Calculated properties

Crystal	Space group	Case	Method	Remark	Result
Pd3Al	Pm-3m	-	BLYP	-	density of states N(E) averaged over approximately E<sub>F</sub> ± 0.2 eV 0.737 states/eV per atom; mean carrier speed at the Fermi energy 3.640 10⁵ m/s
SnTe<sub>3</sub>	P4/nmm	initial structure: P4/nmm	r2SCAN	-	density of states N(E) averaged over approximately E<sub>F</sub> ± 0.2 eV 0.425 states/eV per atom
Ni<sub>3</sub>Ag<sub>3</sub>Ga<sub>2</sub>	Pmmm	-	PBEsol	-	density of states N(E) averaged over approximately E<sub>F</sub> ± 0.2 eV 0.424 states/eV per atom; arithmetic mean of the Voigt and Reuss shear moduli 52.33 GPa; Hill Young's modulus E<sub>H</sub> 140.9 GPa; Poisson's ratio ν<sub>H</sub> in the Hill approximation 0.347; longitudinal wave speed c<sub>L</sub> in a polycrystal 4.772 km/s; transverse wave speed c<sub>T</sub> in a polycrystalline solid 2.311 km/s
ordered In<sub>0.6</sub>Ga<sub>0.4</sub>P	P4/mmm	-	r2SCAN	doubtful	density of states N(E) averaged over approximately E<sub>F</sub> ± 0.2 eV 0.321 states/eV per atom
Pt5Ag3	Amm2	+1% biaxial strain in the (001) plane	r2SCAN+D3(BJ)-ATM	-	density of states N(E) averaged over approximately E<sub>F</sub> ± 0.2 eV 0.771 states/eV per atom
Hf<sub>3</sub>Mn<sub>2</sub>Ag	P4/mmm	pressure: 10 GPa	LDA	-	density of states N(E) averaged over approximately E<sub>F</sub> ± 0.2 eV 0.738 states/eV per atom
ordered PbGe<sub>0.75</sub>Sn<sub>0.25</sub>	Cmm2	+3% biaxial strain in (100), no Poisson relaxation	optPBE-vdW	-	density of states N(E) averaged over approximately E<sub>F</sub> ± 0.2 eV 0.319 states/eV per atom
ZrNbF6	Fm-3m	on the lattice of TiNbF6	r2SCAN	doubtful: a missing or small moment may come from starting with too little spin, or none	density of states N(E) averaged over approximately E<sub>F</sub> ± 0.2 eV 0.949 states/eV per atom
Mn<sub>2</sub>IrCo<sub>2</sub>PdGa<sub>2</sub>	P-4m2	+2.4% biaxial strain in (001), no Poisson relaxation	r2SCAN	-	density of states N(E) averaged over approximately E<sub>F</sub> ± 0.2 eV 0.394 states/eV per atom; spin polarisation in the vicinity of the Fermi level -0.55 %; maximum site-projected spin moment 3.661 μ_B; mean in-plane normal stress in the tension-positive convention 7.924 GPa
LaMnSb<sub>2</sub>	P4/nmm	-	EV93	-	density of states N(E) averaged over approximately E<sub>F</sub> ± 0.2 eV 0.811 states/eV per atom; maximum site-projected spin moment 3.729 μ_B
nickel diselenide	P6<sub>3</sub>/mmc	-	OFR2	-	density of states N(E) averaged over approximately E<sub>F</sub> ± 0.2 eV 0.583 states/eV per atom
InB<sub>2</sub>NSb<sub>2</sub>	P3m1	in the GaB<sub>2</sub>NSb<sub>2</sub> lattice	LDA+SOC	-	density of states N(E) averaged over approximately E<sub>F</sub> ± 0.2 eV 0.069 states/eV per atom
Sn<sub>3</sub>Se<sub>4</sub>	C2/m	-3% biaxial strain in (001), no Poisson relaxation	r2SCAN	-	density of states N(E) averaged over approximately E<sub>F</sub> ± 0.2 eV 0.342 states/eV per atom; strain-induced change in total energy 17.39 meV/atom; mean in-plane normal stress in the tension-positive convention -3.500 GPa
Hf<sub>4</sub>MnCu	P4/mmm	-	optB86b-vdW	-	density of states N(E) averaged over approximately E<sub>F</sub> ± 0.2 eV 1.303 states/eV per atom; spin polarisation in the vicinity of the Fermi level -8.42 %; maximum site-projected spin moment 0.139 μ_B
silicon monoselenide	F-43m	-	vdW-DF	-	density of states N(E) averaged over approximately E<sub>F</sub> ± 0.2 eV 0.264 states/eV per atom; mean carrier speed at the Fermi energy 3.881 10⁵ m/s; relative energy vs. the Cmc21 polymorph 615.2 meV/atom
Y<sub>2</sub>Ni<sub>2</sub>Zn	Immm	strained +2.25% in shear between [100] and [010]	SCAN+rVV10	-	density of states N(E) averaged over approximately E<sub>F</sub> ± 0.2 eV 0.622 states/eV per atom
MnPdNi<sub>6</sub>	P-6m2	-	PBEsol	-	density of states N(E) averaged over approximately E<sub>F</sub> ± 0.2 eV 1.338 states/eV per atom; spin polarisation in the vicinity of the Fermi level -69.38 %; maximum site-projected spin moment 3.221 μ_B
WCu7	Fm-3m	-	PBEsol	-	density of states N(E) averaged over approximately E<sub>F</sub> ± 0.2 eV 1.027 states/eV per atom; arithmetic mean of the Voigt and Reuss shear moduli 59.37 GPa; Hill Young's modulus E<sub>H</sub> 160.4 GPa; C<sub>11</sub> 219.8 GPa; C<sub>12</sub> 159.2 GPa; C<sub>44</sub> 92.85 GPa
Pt<sub>7</sub>In<sub>3</sub>	C2/m	-1.6% [010] uniaxial strain	PBEsol	-	density of states N(E) averaged over approximately E<sub>F</sub> ± 0.2 eV 0.545 states/eV per atom; strain-induced change in total energy 1.622 meV/atom; uniaxial stress (tension positive) -1.935 GPa
V<sub>2</sub>MoGe<sub>2</sub>	P4/mbm	+2% biaxial strain in (110), no Poisson relaxation	PBEsol	-	density of states N(E) averaged over approximately E<sub>F</sub> ± 0.2 eV 0.979 states/eV per atom; strain-induced change in total energy 13.80 meV/atom; mean in-plane normal stress in the tension-positive convention 7.692 GPa
TiCu2Al	Fm-3m	-	r2SCAN+SOC	-	density of states N(E) averaged over approximately E<sub>F</sub> ± 0.2 eV 0.391 states/eV per atom
Fe<sub>3</sub>CoSi<sub>4</sub>	R3	+3.6% (0001) biaxial strain	r2SCAN	-	density of states N(E) averaged over approximately E<sub>F</sub> ± 0.2 eV 0.478 states/eV per atom; spin polarisation in the vicinity of the Fermi level -45.53 %; maximum site-projected spin moment 1.347 μ_B
MgIrZn<sub>2</sub>O<sub>6</sub>	R3	pressure: 5 GPa	r2SCAN	-	density of states N(E) averaged over approximately E<sub>F</sub> ± 0.2 eV 0.613 states/eV per atom
SrAg<sub>3</sub>Al<sub>2</sub>	P6/mmm	+3% [0001] uniaxial strain	r2SCAN+rVV10	-	density of states N(E) averaged over approximately E<sub>F</sub> ± 0.2 eV 0.426 states/eV per atom; uniaxial stress (tension positive) 3.023 GPa